- monoclinic AgCsPSe₃ in P2₁/c, no. 14, Liᵢ⁰ defect, 24-atom cell, μ_i = μ_i(pure element): rev-vdW-DF2 (remark: doubtful: it includes the strain energy of another functional's geometry) formation energy -0.55 eV
- hexagonal Sn₃Au₂ in P6₃/mmc, no. 194: DFT (r2SCAN) density of states within about 0.2 eV of the Fermi level 0.415 states/eV per atom
- Ag8SbAsP in C2: DFT (LDA) (remark: doubtful: it includes the strain energy of another functional's geometry) formation energy 0.17 eV/atom
- monoclinic ScSbSeTe₂ in C2/m, no. 12, sheet, 1 ML: r2SCAN+D3(BJ)+SOC ionization potential 5.32 eV